Computed values

CdI2-type platinic oxide
functional: LDA+U
calculated smallest direct gap: 1.969 eV

Rb₂VF₄ [I4/mmm, No. 139]
functional: MACE-MPA-0+D3(BJ) (machine-learned potential)
shear modulus (Hill average): 24.21 GPa
Young's modulus (Hill average): 60.49 GPa
Poisson's ratio (Hill average): 0.249
longitudinal speed of sound in a polycrystal: 4.277 km/s
transverse speed of sound in a polycrystal: 2.473 km/s
elastic Debye temperature: 312.7 K